Simulation summary

| Crystal | Method | Remark | d_min(C–Cu), adsorbate C to surface Cu [Å] | d_min(O–Cu), adsorbate O to surface Cu [Å] | d_min(N–Cu), adsorbate N to surface Cu [Å] | Longest O-C bond length in the adsorbate [Å] | C–C bond distance in the adsorbate [Å] | d(C–H) in the adsorbate [Å] |
|---|---|---|---|---|---|---|---|---|
| OCHNCH(O)CO adsorbate on Cu(111) | rev-vdW-DF2 | some starts fell apart, so it may be short-lived | 2.04 | 1.99 | 1.93 | 1.37 | 1.64 | 1.11 |